| Crystal | Symmetry | System | Method | Remark | Result |
|---|---|---|---|---|---|
| ruthenium metal (Ru) | P6_3/mmc, No. 194 | Y_Ru at the unstable stacking fault along the 1/3[-12-10] slip path on (10-10) | DFT-r2SCAN | not checked against measurements; the reference site may not be converged | segregation energy at the site closest to the fault plane (negative = bound) -1.395 eV |
| N substituting for O in a stack of amorphous Ta2O5 sandwiched between TiN(001) electrodes, with 5.2 nm⁻² of excess O | - | 2.0 Å from the outermost atomic plane of the electrode at interface 1, coordinated by 1 Ta and 1 Ti, 8.6×10¹³ cm⁻² | DFT-r2SCAN | one site in one model; only its sign was checked against measurements | shift in electron barrier height (positive if the EWF increases) 0.09 eV |
| oxygen-deficient Y-doped rutile TiO2 (2 Ti-site Y and 1 O vacancy in 8 f.u.) | - | most stable configuration found, (101)-oriented film coherently strained on MoO2, P1 symmetry, axes of the ideal rutile cell, monodomain, 0 K, fixed strain | r²SCAN+rVV10 with PBEsol's Born charges and ε∞ | this method missed its lab check; undoped rutile TiO2 comes out much too soft | ⟨εs⟩ 33.7; out-of-plane static dielectric constant 39.8; a-axis static dielectric constant 28.2; static permittivity in the b direction 29.3; static dielectric constant along c 43.4 |
| amorphous Si3N4 film surface with NH2 and NH site densities of 4.3 and 4.3 nm⁻², respectively | - | reaction RuCpEt(CO)2 → Ru(C5H5)Et(CO)* + CO (RuCpEt(CO)2 = dicarbonyl(cyclopentadienyl)(ethyl)ruthenium) at a full inhibitor layer of acetylacetone (enol) (bound by Hacac + NH2* → C5H7O2* + NH3; 3.4 per nm²), less one molecule per cell,, slab cell with a surface area of 1.16 nm² | ωB97M-V//r²SCAN+rVV10 | not checked against measurements; its edge-sharing tetrahedra may be unusually reactive; one patch of a glass that a learned potential made; the slab has a lower form | energy change of reaction from isolated reactants to adsorbed products 1.55 eV; overall energy change of reaction from isolated reactants to isolated products 1.62 eV |
| Si(100)-(2×1), with one H on each dimer atom | - | etch step (*Si)2(*SiH)SiH + HCl(g) → (*Si)2SiHCl + *SiH2 (HCl breaking the Si-Si dimer bond; biaxially strained by +2%), 1.23 nm² cell | transition-state theory on rev-vdW-DF2//r²SCAN+rVV10 | r2SCAN+rVV10 missed its lab check on barriers | log10(r/s⁻¹) for barrier crossing per vacant site from the gas at 1 Torr and 25 °C -14.4; log10(r/s⁻¹) for barrier crossing per vacant site from the gas at 1 Torr and 250 °C -6.8; log10(r/s⁻¹) for barrier crossing per vacant site from the gas at 1 Torr and 600 °C -2.7; log₁₀[k(25 °C)/s⁻¹] for reaction from the adsorbed complex -8.2 |
| gaseous SiMe(NiPr2) | - | name: (diisopropylamido)(methyl)silicon | ωB97M-V//ωB97X-D3(BJ) | not checked against measurements; the ion is at best metastable | EA (adiabatic) -0.25 eV |
| boron arsenide (BAs) | F-43m, No. 216 | shear plane (111), shear direction [11-2], remaining stresses zero | DFT-r2SCAN | - | elastic strain energy per atom at a shear strain of 42% 548.0 meV per atom; elastic strain energy per atom at a shear strain of 45.5% 610.1 meV per atom; elastic strain energy per atom at a shear strain of 49% 671.5 meV per atom |
| hydroxylated (-111) surface of monoclinic HfO2 with 2.3 terminal OH/nm² and 2.3 bridging OH/nm² | - | band of the rock of CH3 bonded to O (6 modes per cell) at the reacting site after the step O-H* + Hf(OMe)4 → O-Hf(OMe)3* + MeOH, A_cell = 1.3 nm² | rev-vdW-DF2 | not checked against measurements; the product may have lower forms | integrated IR absorption intensity per cell, polarised along the surface normal 8.0 km/mol |
| the reaction N(CH3)2* → CH3NCH2* + H* on Mo(321) | - | - | r²SCAN+rVV10//rev-vdW-DF2 | not checked against measurements | reaction energy relative to isolated adsorbed species, without coadsorbate interactions -0.45 eV |
| amorphous InGaZnO4 | - | In atom (with a share of the trapped electrons; neighbours O at 2.09, 2.19, 2.24, 2.42 and 2.45 Å; nearest metal Zn at 2.76 Å; 4.7 Å from the defect) at interstitial H (charge -1; as a hydroxyl; nearest metals Zn at 2.4 Å, Ga at 2.5 Å, Ga at 2.7 Å, Zn at 2.9 Å and Zn at 2.9 Å) | HSE06 on r²SCAN geometries | such values missed their lab check, which had only other elements; a learned potential made the glass; it may ionize in a larger cell; metals trap two of the electrons, and in HSE06 such forms are almost never as stable as charge +1; the sign means little, as η is near 1 | QCC C_Q for In-115 -134 MHz; electric field gradient asymmetry parameter 0.96 |
| polar orthorhombic HfO2 containing Zr on 25% of the cation sites in a planar arrangement, adjacent cation planes normal to the b axis being filled in turn | - | fully relaxed Hf24Zr8O64 supercell, single-domain, x_1 along the long axis and x_3 along P, with P referenced to fluorite | DFT-r2SCAN | not checked against measurements | stiffness coefficient C11 382 GPa; stiffness coefficient C22 411 GPa; stiffness coefficient C33 403 GPa; stiffness coefficient C23 132 GPa; stiffness coefficient C13 110 GPa; stiffness coefficient C12 146 GPa |
| iridium (Ir) | Fm-3m, No. 225 | freestanding 1.73 nm (100) film, 9-monolayer film, J ∥ [001], 300 K | DFT-r2SCAN | not checked against measurements | ballistic conductance per unit width for a Fermi level shift of -0.2 eV 36.9 G₀/nm; ballistic conductance per unit width for a Fermi level shift of -0.1 eV 35.4 G₀/nm; ballistic conductance per unit width for a Fermi level shift of +0.1 eV 39.6 G₀/nm; ballistic conductance per unit width for a Fermi level shift of +0.2 eV 40.3 G₀/nm |
| distorted cubic TaN(100), bare, with adsorbed HI | - | molecular adsorbate, areal density 0.65 nm⁻² | r²SCAN+rVV10 | the thin slab distorts; the surface is metastable, as it has a lower form; at best metastable, as a reacted form is lower in r2SCAN+rVV10 | shortest bond from adsorbate I to surface Ta 3.03 angstrom; largest change in iodine-hydrogen bond length on adsorption 0.025 angstrom |
| MnP-structured NiSi(010) with 1 S adatom/cell | - | slab cell with in-plane area A = 114 Å^2 | PBEsol + Boltzmann transport | the same calculation in r2SCAN missed its lab check on pure metals | 1 - p (0 for a specular surface) 0.643; surface-scattering contribution to the resistivity–thickness product per surface, thick-film limit, averaged over current directions 13.97 μΩ cm nm; one surface's contribution to (ρ − ρ0)d in a thick film with current along [100] 10.71 μΩ cm nm; one surface's contribution to (ρ − ρ0)d in a thick film with current along [001] 17.23 μΩ cm nm; effective diffuse-scattering area per defect 28.4 Å²; Δ(ρd) at 1 defect/nm², relative to the clean surface 6.17 μΩ cm nm |
| *SiCl2CH3 → *CH3 + *SiCl2 on the Si-terminated (112) facet of tetragonal-phase MoSi2 | - | - | r²SCAN+rVV10//rev-vdW-DF2 | the same calculation in rev-vdW-DF2 missed its lab check; only an estimate, as no saddle converged | forward barrier Ea,fwd, referenced to the adsorbed reactant 1.05 eV |
| SiBCN (amorphous, 8 at% H, model formula Si28B24N54C8H10) | - | one Ar atom, at the diffusion bottleneck of one supercell, ring containing 4 Si, 4 B, 2 C and 6 N, centred 1.71 Å from the nearest atom of the undistorted network, closest approach Ar···H 2.22 Å | transition-state theory on r²SCAN+rVV10 | not checked against measurements; the glass is a bond-switching model; uncertain by an order of magnitude or more; a real film may be far more permeable | log10 of that cell's dilute-gas permeability in mol/(m s Pa) at 200 °C -29.4; log10 of that cell's dilute-gas permeability in mol/(m s Pa) at 400 °C -24.8 |